Computed values

crystal & symmetry & theory & formation energy [eV per atom] \\
\hline
Sc₆FeTe₂ & P6̄2m & DFT-LDA & -0.72 \\